Computed values

Formula; Symmetry; Case; Functional; Mean NN distance [Å]; Slab thickness d between the centres of the outermost atoms [Å]; Minimum distance between any two atoms [Å]
Hg2STe; I-42d, tetragonal; (1 1 0)-oriented surface, slab thickness = 8.8 Å; DFT (r2SCAN); 2.568; 7.360; 2.488